Calculated properties

## C dangling bond (backed by three C) near the SiO2/diamond(111) interface, 0.9 Å into the diamond from interface 2
r²SCAN results
remark: one site in one model; the same calculation in HSE06 failed its lab check on Si and SiC
transition level above valence band of diamond (0/-1): 2.66 eV